{"formula": "m-hafnium oxide", "case": "oxygen self-interstitial, total magnetic moment 1 μB for q = -1 and 0 μB for q = -2", "xc": "r²SCAN", "remark": "one charge is never the lowest (negative U); from an extrapolated curve; such barriers missed their lab check, and real ones can be far lower", "classical electron trapping barrier from configuration-coordinate potential energy curves, defect charge -1 before capture [eV]": 0.27, "nonradiative electron capture barrier in the Marcus approximation, charge state -1 before capture [eV]": 0.45}
{"formula": "IGZO", "sg": "P2/m", "case": "complex formed by a hydrogen interstitial defect and a fluorine interstitial defect, cation-ordered cell, M = 1 μB at charge +1, M = 0 μB at charge 0", "xc": "DD-r2SCAN", "remark": "the same atoms are lower as another defect; such barriers missed their lab check, and real ones can be far lower", "classical electron trapping barrier from configuration-coordinate potential energy curves, defect charge +1 before capture [eV]": 0.32, "nonradiative electron capture barrier in the Marcus approximation, charge state +1 before capture [eV]": 0.48, "classical barrier to hole trapping by the defect in charge state 0, from configuration-coordinate curves [eV]": 0.00, "activation barrier for capture of a hole at charge 0, Marcus model [eV]": 0.01}
{"formula": "wurtzite GaN", "sg": "P63mc", "case": "vacancy of Ga next to interstitial H, net spin 2 μB at charge 0 and 1 μB at charge -1", "xc": "HISS", "remark": "the spin is unsure; from an extrapolated curve; such barriers missed their lab check, and real ones can be far lower", "classical electron trapping barrier from configuration-coordinate potential energy curves, defect charge 0 before capture [eV]": 0.80, "classical barrier to hole trapping by the defect in charge state -1, from configuration-coordinate curves [eV]": 0.44}
{"formula": "quartz (silica)", "sg": "P3221", "case": "gallium substituting for silicon, total magnetic moment 1 μB for q = 0 and 0 μB for q = -1", "xc": "r²SCAN", "remark": "from an extrapolated curve; such barriers missed their lab check, and real ones can be far lower", "classical barrier to hole trapping by the defect in charge state -1, from configuration-coordinate curves [eV]": 0.04, "activation barrier for capture of a hole at charge -1, Marcus model [eV]": 0.03}